Compound, Symmetry, System, Method, Remark, Result
Ti₂CrCN₂ (001) surface, No. 71, 13.3 Å thick layer, HSE06 hybrid DFT, -, calculated VBM–CBM gap 0.00 eV
Sc₂PtPd, No. 123, "Va_{Pd}×, relative to the pure elements, supercell of 32 atoms", DFT (PBEsol), -, energy of formation 1.86 eV
CaRhF₆, No. 148, -, DFT (PBEsol), -, average DOS within approximately ±0.4 eV of the Fermi level 0.629 states/eV per atom; DOS spin polarization near E_F -61.27 %; maximum atom-resolved spin moment 0.587 μ_B
Be3ZnO4, I-42m, "(100) surface, 6.0 Å film", r2SCAN+D3(BJ)-ATM, -, γ_surf 3.43 J/m²
ordered Mg₃Ga₀.₅Al₀.₅, No. 123, -, SCAN+rVV10, -, average DOS within approximately ±0.4 eV of the Fermi level 0.399 states/eV per atom
LaPt4Au8, I4/mmm, -, DFT-LDA, doubtful: it includes the strain energy of another functional's geometry, formation energy per atom -0.23 eV/atom
LiMn₃S₄F₂, No. 164, "Sn_{Mn} (next to 3 F and 3 S), 1 in every 9 substituted", DFT-LDA, doubtful: it includes the strain energy of another functional's geometry, substitution energy 0.99 eV
BaLa₂SnO₆ (001) surface, No. 14, 8.7 Å thick layer, HISS, -, valence band maximum below the vacuum level 5.13 eV
CaCoSb₂, -, "(101)-oriented slab, around 8 Å in thickness, indices relative to the ordered structure's axes, outermost Sb exchanged for Sn", r2SCAN-L, -, average DOS within approximately ±0.2 eV of the Fermi level 0.542 states/eV per atom
ordered Ba₀.₇₅Sr₀.₂₅, No. 187, -, DFT (PBEsol), -, average DOS within approximately ±0.4 eV of the Fermi level 1.628 states/eV per atom
YSc₆InN₈, No. 12, "C_{N} (next to 4 Sc and 2 Y), 1 in every 16 substituted", r2SCAN meta-GGA, -, M_tot per cell 1 μ_B; maximum atom-resolved spin moment 0.574 μ_B
PtAu₅ (010) surface, No. 65, 17.9 Å thick layer, DFT (PBEsol), "doubtful: the k-mesh, or the interpolation on it, may be too coarse", average DOS within approximately ±0.2 eV of the Fermi level 0.322 states/eV per atom
InGa₄AsSb₄, No. 160, "Gaᵢ×, 30-atom supercell", HSE12s, -, average DOS within approximately ±0.4 eV of the Fermi level 0.157 states/eV per atom
CaTi₂Ir₂ (100) surface, No. 139, 8.4 Å thick layer, DFT (PBEsol), -, γ_surf 1.76 J/m²
Sc3Ir2Ga4, -, "(001) film, about 14 Å thick (on the ordered crystal's own axes)", HSE06 hybrid DFT, -, work function 4.19 eV
Sc3MnAl3Si2, P31m, "Sn substituting for Si, 1 in 6", r2SCAN meta-GGA, "not the ground state; doubtful: the cells may differ in a second way, such as a distortion that only some of them made, so their differences needn't come from the stated change", average DOS within approximately ±0.4 eV of the Fermi level 0.437 states/eV per atom; DOS spin polarization near E_F -26.61 %; maximum atom-resolved spin moment 2.608 μ_B